Task: estimate the TASK result for a V_O–N pair near the monoclinic HfO2(001)/amorphous SiO2 heterointerface (1.5 Å from interface 1 in m-HfO2) (remark: one site in one model; shallow levels aren't counted; the defect moves or rebonds away from this site; includes a wider rearrangement of the stack; a more oxidized form may be more stable).
Answer: favoured charge state with the Fermi level at the valence band edge of monoclinic HfO2 5 e and stable charge with the Fermi level at the CBM of monoclinic HfO2 -1 e